Calculated properties

Q: What does DFT (r2SCAN) give for BaV$_{2}$O$_{5}$(SeO$_{3}$) in Pnma, #62?
A: The E(VB) − E(VB−1) is 0.00 eV.

Q: What does DFT (r2SCAN) give for LaHfSbO$_{6}$ in P-31c, #163?
A: The E(VB) − E(VB−1) is 0.00 eV.

Task: estimate the r2SCAN+rVV10 result for Zn$_{3}$In$_{2}$Te$_{6}$ in R3, #146.
Answer: E(VB) − E(VB−1) 0.00 eV

Task: estimate the DFT (r2SCAN) result for α-RbN$_{3}$.
Answer: E(VB) − E(VB−1) 0.20 eV